Computed values

Task: estimate the r²SCAN+rVV10 result for the reaction MoCl5 → MoCl4* + Cl* at a full inhibitor layer of imidazole (bound by imidazole → C3H3N2* + ½ H2; 6.1 per nm²) on clean W(110) surface (1.48 nm² of surface per supercell) (remark: not checked against measurements; other bonds change too; the inhibitors move aside, over an unknown barrier).
Answer: energy of the adsorbed products relative to the separated reactants -2.67 eV

Task: estimate the ωB97M-V//r²SCAN+rVV10 result for the reaction [CH3S]* + HfCl4 → Cl* + [CH3S]HfCl3 at a full inhibitor layer of methanethiol (bound by MeSH + OH* → CH3S* + H2O; 3.3 per nm²), less one molecule per cell, on amorphous HfO$_2$ with 6.7 OH per 100 Å² of surface (1.19 nm² of surface per supercell) (remark: not checked against measurements; one patch of a glass that a learned potential made).
Answer: ΔE$_{rxn}$ (separated reactants → separated products) 0.03 eV

Task: estimate the optB88-vdW//r²SCAN+rVV10 result for the reaction Ru(chd)(CO)3 → Ru(CO)3* + chd* (Ru(chd)(CO)3 = tricarbonyl(1,3-cyclohexadiene)ruthenium) on disordered RuO2 layer on Ru(0001), with 3.8 OH per nm² (a model of ruthenium's native oxide) (1.57 nm² cell) (remark: not checked against measurements; its electronic state is in doubt; one patch of a glass that a learned potential made).
Answer: energy of the adsorbed products relative to the separated reactants -0.92 eV

Q: What does optB88-vdW//r²SCAN+rVV10 give for the reaction O-H* + Hf(OtBu)4 → O-Hf(OtBu)3* + tBuOH (Hf(OtBu)4 = tetrakis(tert-butoxo)hafnium) on 4H-SiC(0001) with each outermost Si atom capped by a single OH (1.80 nm² of surface per supercell) (remark: not checked against measurements; on the hexagonally stacked one of this polytype's two terraces; the gaseous product is hardly bound there)?
A: The energy of the adsorbed products relative to the separated reactants is -1.57 eV.

Q: What does r²SCAN+rVV10 give for the reaction Ge-H* + PH2(tBu) → Ge-PH2* + isobutane (PH2(tBu) = (tert-butyl)phosphine) on Si$_{0.5}$Ge$_{0.5}$(100)-(2×1) slab with one H adsorbed on each atom of the surface dimers (1.22 nm² of surface per supercell) (remark: not checked against measurements; one random arrangement of the alloy)?
A: The energy of the adsorbed products relative to the separated reactants is -1.00 eV, the ΔE$_{rxn}$ (separated reactants → separated products) is -0.81 eV and the reaction energy for desorption of the gaseous product is 0.19 eV.

Task: estimate the r²SCAN+rVV10 result for the reaction Mo(PhEt)2 → Mo(PhEt)* + PhEt (with further changes of bonds; Mo(PhEt)2 = bis(ethylbenzene)molybdenum) on dehydrated amorphous SiO$_2$ with 1.4 free OH groups per nm² and strained, exposed Si atoms (1.45 nm² of surface per supercell) (remark: not checked against measurements; one patch of a glass that a learned potential made; other bonds change too; the slab has a lower form).
Answer: energy of the adsorbed products relative to the separated reactants -0.75 eV, ΔE$_{rxn}$ (separated reactants → separated products) -0.02 eV and reaction energy for desorption of the gaseous product 0.73 eV

Q: What does HSE06-D3(BJ)//r²SCAN+rVV10 give for the reaction O-H* + Ru(tmm)(CO)3 → O-Ru(CO)3(tmm·H)* (Ru(tmm)(CO)3 = tricarbonyl(trimethylenemethane)ruthenium) at a full inhibitor layer of bis(dimethylamino)dimethylsilane (bound by SiMe2(NMe2)2 + H* → SiC4H12N* + C2H7N; 2.0 per nm²) on amorphous MoO3 with 4.1 OH per nm² (a model of molybdenum's native oxide) (1.46 nm² cell) (remark: not checked against measurements; one patch of a glass that a learned potential made)?
A: The energy of the adsorbed products relative to the separated reactants is 0.10 eV.

Task: estimate the optB88-vdW//r²SCAN+rVV10 result for the reaction [C6H6N]* + HfCp2Me2 → Me* + [C6H6N]Hf(C5H5)2Me* (HfCp2Me2 = bis(cyclopentadienyl)dimethylhafnium) at a full inhibitor layer of aniline (bound by aniline → C6H6N* + ½ H2; 1.9 per nm²) on clean Ru(0001) surface (1.57 nm² of surface per supercell) (remark: not checked against measurements).
Answer: energy of the adsorbed products relative to the separated reactants -1.43 eV

Q: What does optB88-vdW//r²SCAN+rVV10 give for the reaction Mo(CO)3(cht·H)* + H2 → MoH(CO)3* + cht·H2 on amorphous WO3 with 4.1 OH per nm² (a model of tungsten's native oxide), carrying the product of O-H* + Mo(cht)(CO)3 → O-Mo(CO)3(cht·H)* (1.46 nm² of surface per supercell) (remark: not checked against measurements; one patch of a glass that a learned potential made; the precursor's own reaction is doubtful)?
A: The reaction energy from the separated reactants to the separated products, with the surface annealed is 0.51 eV.

Q: What does rev-vdW-DF2//r²SCAN+rVV10 give for the reaction MoCl5 → MoCl5* (in which the surface's Si-Si bond parts) on H/Si(110) (1 H on each first-layer Si) (1.25 nm² of surface per supercell) (remark: not checked against measurements)?
A: The energy of the adsorbed products relative to the separated reactants is 0.26 eV.

Q: What does optB88-vdW//r²SCAN+rVV10 give for the reaction N-H* + HfCp(NMe2)3 → N-Hf(NMe2)3* + CpH (HfCp(NMe2)3 = (cyclopentadienyl)tris(dimethylamido)hafnium) on TiN(111), with a full layer of NH in the places of the next N (0.93 nm² cell) (remark: not checked against measurements)?
A: The energy of the adsorbed products relative to the separated reactants is -0.78 eV, the ΔE$_{rxn}$ (separated reactants → separated products) is -0.17 eV and the reaction energy for desorption of the gaseous product is 0.60 eV.

Task: estimate the optB88-vdW//r²SCAN+rVV10 result for the reaction Ru(tmm)(CO)3 → Ru(tmm)(CO)2* + CO* (Ru(tmm)(CO)3 = tricarbonyl(trimethylenemethane)ruthenium) at a full inhibitor layer of isopropanol (bound by iPrOH → C3H7O* + ½ H2; 3.4 per nm²), less one molecule per cell, on bare Cu(111) (1.48 nm² cell) (remark: not checked against measurements; the inhibitors move aside, over an unknown barrier).
Answer: energy of the adsorbed products relative to the separated reactants -0.49 eV

Q: What does HSE06-D3(BJ)//r²SCAN+rVV10 give for the reaction Ru(PhEt)(Et-chd) → Ru(PhEt)* + Et-chd (Ru(PhEt)(Et-chd) = (1-ethyl-1,4-cyclohexadiene)(ethylbenzene)ruthenium) on clean amorphous Al$_2$O$_3$ (1.11 nm² of surface per supercell) (remark: not checked against measurements; one patch of a glass that a learned potential made)?
A: The energy of the adsorbed products relative to the separated reactants is -1.08 eV, the ΔE$_{rxn}$ (separated reactants → separated products) is -0.01 eV and the reaction energy for desorption of the gaseous product is 1.07 eV.

Q: What does optB88-vdW//r²SCAN+rVV10 give for the reaction C6H13S* → C6H13* + S* at a full inhibitor layer of hexanethiol (bound by HexSH → C6H13S* + ½ H2; 5.9 per nm²) on clean Mo(110) surface (1.54 nm² of surface per supercell) (remark: r2SCAN+rVV10 missed its lab check on layers' densities and losses; the products may lie far above their lowest places)?
A: The reaction energy ΔE, products in the adsorbed state is 0.18 eV.

Task: estimate the rev-vdW-DF2//r²SCAN+rVV10 result for the reaction Ru(EtCp)(dmpd) → C14H19Ru* + H* (by C-H scission, with the H going to the surface's N; Ru(EtCp)(dmpd) = (2,4-dimethylpentadienyl)(ethylcyclopentadienyl)ruthenium) on clean c-TaN(100), distorted (1.54 nm² of surface per supercell) (remark: not checked against measurements; a structure isn't fully relaxed; its electronic state is in doubt; the ideal slab's distortion is peculiar to this cell).
Answer: ΔE$_r$ for forming the adsorbed products from the non-interacting reactants, with the surface annealed -1.63 eV

Q: What does r²SCAN+rVV10 give for the reaction MoO2Cl2 → MoO2Cl* + Cl* at a full inhibitor layer of bis(dimethylamino)dimethylsilane (bound by SiMe2(NMe2)2 → SiC4H12N* + C2H6N*; 1.3 per nm²) on pristine C54-TiSi$_2$(001) (1.57 nm² of surface per supercell) (remark: not checked against measurements; the slab has a lower form)?
A: The energy of the adsorbed products relative to the separated reactants is -5.65 eV.